Calculated properties

amorphous SiO2 with 4.1 OH per nm², inhibitor layer of tris(dimethylamino)(methyl)silane (bound by SiMe(NMe2)3 + H* → SiC5H15N2* + C2H7N), 1.45 nm² cell by ωB97M-V//r2SCAN+rVV10 (remark: r2SCAN+rVV10 missed its lab check on layers' densities and losses; one patch of a glass that a learned potential made; the slab has a lower form) -> saturated surface coverage, with filling stopped when sites run out or the energy gain per further molecule is more than 0.7 eV below that of the first 2.1 molecules per nm²
bare Ru(0001), inhibitor layer of pentanenitrile (bound by BuCN → C5H8N* + ½ H2), 1.57 nm² cell by rev-vdW-DF2//r2SCAN+rVV10 (remark: r2SCAN+rVV10 missed its lab check on layers' densities and losses) -> saturated surface coverage, with filling stopped when sites run out or the energy gain per further molecule is more than 1.4 eV below that of the first 2.5 molecules per nm²
amorphous HfO₂ with 6.7 OH/nm², inhibitor layer of 1,2-ethanedithiol (bound by ethanedithiol + OH* → C2H5S2* + H2O), 1.19 nm² cell by HSE06-D3(BJ)//r2SCAN+rVV10 (remark: r2SCAN+rVV10 missed its lab check on layers' densities and losses; one patch of a glass that a learned potential made; the full layer is unfavourable at 200 °C and 100 Pa) -> saturated surface coverage, with filling stopped when sites run out or the energy gain per further molecule is more than 0.7 eV below that of the first 3.3 molecules per nm²
amorphous Al₂O₃ with 7.2 OH/nm², inhibitor layer of imidazole (bound by imidazole → imidazole*), 1.11 nm² cell by ωB97M-V//r2SCAN+rVV10 (remark: r2SCAN+rVV10 missed its lab check on layers' densities and losses; one more molecule would fit; one patch of a glass that a learned potential made; the slab has a lower form) -> saturated surface coverage, with filling stopped when sites run out or the energy gain per further molecule is more than 0.5 eV below that of the first 1.8 molecules per nm²
bare W(110) slab, inhibitor layer of CF3C2H4SH (bound by CF3C2H4SH → C3H4SF3* + ½ H2), 1.48 nm² cell by rev-vdW-DF2//r2SCAN+rVV10 (remark: r2SCAN+rVV10 missed its lab check on layers' densities and losses; its electronic state is in doubt) -> saturated surface coverage, with filling stopped when sites run out or the energy gain per further molecule is more than 2.0 eV below that of the first 6.1 molecules per nm²
bare Cu(111), inhibitor layer of hexafluoroacetylacetone (enol) (bound by Hhfac → C5HO2F6* + ½ H2), 1.48 nm² cell by rev-vdW-DF2//r2SCAN+rVV10 (remark: r2SCAN+rVV10 missed its lab check on layers' densities and losses) -> saturated surface coverage, with filling stopped when sites run out or the energy gain per further molecule is more than 0.5 eV below that of the first 2.7 molecules per nm²
amorphous Si3N4 with 4.3 NH2 and 4.3 NH per nm², inhibitor layer of butylamine (bound by BuNH2 → C4H11N*), 1.16 nm² cell by rev-vdW-DF2//r2SCAN+rVV10 (remark: r2SCAN+rVV10 missed its lab check on layers' densities and losses; another form might fill its gaps; one patch of a glass that a learned potential made; sensitive to the site; the slab has a lower form) -> saturated surface coverage, with filling stopped when sites run out or the energy gain per further molecule is more than 0.5 eV below that of the first 1.7 molecules per nm²